Calculated properties

Lu₅TlWO₁₂ in P1, triclinic by r²SCAN (remark: doubtful) => direction-averaged hole mass m_h (harmonic mean) 1.688 m₀
HgTlBiSnBr4 in Cm by SG4 (remark: doubtful: it relaxed to a cell whose proportions differ from the given one's by over 8%) => direction-averaged hole mass m_h (harmonic mean) 0.581 m₀
Mg₂SrO₃ in P3̄m1, trigonal by r²SCAN => direction-averaged hole mass m_h (harmonic mean) 0.871 m₀, modulus of rigidity (Hill average) 79.86 GPa, Hill-averaged Young's modulus 199.1 GPa, elastic stiffness c11 220.3 GPa, elastic stiffness c12 90.03 GPa
BaYAgS₂Se in Cmcm, orthorhombic by r²SCAN => direction-averaged hole mass m_h (harmonic mean) 0.592 m₀
BeZn₃Se₂STe in Cm, monoclinic by PBEsol+D3 => direction-averaged hole mass m_h (harmonic mean) 0.314 m₀
Cu2ZnGeS3Te in Cm by r²SCAN => direction-averaged hole mass m_h (harmonic mean) 0.298 m₀
CsLuRuH6 in F-43m by r²SCAN => direction-averaged hole mass m_h (harmonic mean) 3.108 m₀
MgHgSnPbP₄ in I4̄, tetragonal by r²SCAN => direction-averaged hole mass m_h (harmonic mean) 0.119 m₀, maximum zone-centre phonon frequency ω_max of the modelled cell 365.7 cm^-1, E_mix (ref. MgHgSn₂P₄ and MgHgPb₂P₄, both I4̄) 0.235 meV/atom
SrGeV₂O₈ in P3̄, trigonal by LDA+U (remark: doubtful) => direction-averaged hole mass m_h (harmonic mean) 2.784 m₀
NaBeN in Cmce by r²SCAN (remark: doubtful) => direction-averaged hole mass m_h (harmonic mean) 2.133 m₀
KBrF₂ in P6₃/mmc, hexagonal by r²SCAN => direction-averaged hole mass m_h (harmonic mean) 2.268 m₀
Ca₂PI in R3m, rhombohedral by TASK => direction-averaged hole mass m_h (harmonic mean) 1.142 m₀
CdPb₃SeTe₃ in R3m, rhombohedral by AM05 => direction-averaged hole mass m_h (harmonic mean) 0.281 m₀
Li2CaI4 in C2/m by GGA-PBEsol => direction-averaged hole mass m_h (harmonic mean) 0.743 m₀, modulus of rigidity (Hill average) 5.17 GPa, Hill-averaged Young's modulus 13.60 GPa, Hill-averaged Poisson ratio 0.316, polycrystalline longitudinal sound velocity 2.254 km/s
Li₃Lu₂ScPt₃Sn₃ in Imm2, orthorhombic by r²SCAN (remark: doubtful) => direction-averaged hole mass m_h (harmonic mean) 0.254 m₀
SrCdSbH in P3m1 by r²SCAN => direction-averaged hole mass m_h (harmonic mean) 0.254 m₀